First-principles data

formula	space group	functional	result
Ti5Mg2	C2/m, no. 12	DFT-PBEsol	formation energy from the elements 0.17 eV atom⁻¹
Mg2TaO3	P-3m1, no. 164	DFT-PBEsol	mean density of states in a window of roughly ±0.2 eV centred on EF 0.147 states/eV per atom